DFT results

| formula | symmetry | functional | elastic shear modulus [GPa] | elastic modulus (E) [GPa] |
|---|---|---|---|---|
| Hf₅BN₄ | I4/m | r²SCAN | 181 | 440 |
| K₃Na₂In₄I₉ | Immm | r2SCAN+rVV10 | 8 | 20 |
| Pb₂Ti₃O₈ | Pbam | r²SCAN | 19 | 46 |
| Mn₄AlB₅ | Cmcm | r²SCAN | 151 | 345 |
| Ce₄Tc₇Ge₆ | Im-3m | PBEsol | 45 | 124 |
| YHfPd₆ | P6₃/mmc | r²SCAN | 73 | 191 |
| Y2O2(CO3) | Cmcm | r2SCAN+D4 | 58 | 152 |
| Ba₂₁OSe₆S₈F₁₂ | Cm | r²SCAN | 23 | 59 |
| MgSb2O6 | P42/mnm | r²SCAN | 107 | 270 |
| Ti₂₁N₂₃ | P4/mmm | PBEsol | 157 | 396 |
| PtTlPb | F-43m | r2SCAN+rVV10 | 23 | 63 |
| B₉C₂N₉ | P1 | r2SCAN+rVV10 | 103 | 251 |
| Na5Ca4V4O17 | I-4 | r2SCAN+U | 32 | 84 |
| CsHf2Ir8Sb2 | P4/mmm | r²SCAN | 62 | 151 |
| ordered In₀.₅Ga₀.₅Te₀.₅Se₀.₅ | Pnma | r²SCAN | 11 | 27 |
| Fe₄Pt₃Au | P4/mmm | r²SCAN | 87 | 228 |
| 2H-WSeS | - | r2SCAN+rVV10 | 41 | 99 |
| RuIr₂Zn₉ | R-3m | r²SCAN | 59 | 158 |
| Y₆Mg₃O₂N₂Se₆F₂ | P-1 | r2SCAN+rVV10 | 44 | 112 |
| LiMg₂InO₄ | Cmmm | r2SCAN+rVV10 | 92 | 226 |
| CsScTe₂ | I4/mcm | r2SCAN+rVV10 | 10 | 25 |
| RbSc₂SnO₂ | P-3m1 | r²SCAN | 52 | 131 |
| LiLa3MgO6 | R-3c | r²SCAN | 61 | 156 |
| beta-Al₂Te₃ | - | r2SCAN+D4 | 10 | 25 |
| Zr₃Ta₃N | Fd-3m | r²SCAN | 56 | 149 |
| Ir₃Pt₅P₃ | I4₁md | r²SCAN | 71 | 196 |
| ScZr2N | R3m | r²SCAN | 64 | 163 |
| Ca₂AlO₃Cl | P4/nmm | r2SCAN+rVV10 | 56 | 133 |
| PtGe₃O₈ | P-42₁m | PBEsol | 114 | 296 |
| LaHfTaO₆ | Pna2₁ | r2SCAN+rVV10 | 86 | 221 |
| HfZrNi2 | Amm2 | r²SCAN | 40 | 111 |
| Y2ZrRu2Ag2 | I4/mmm | r²SCAN | 49 | 128 |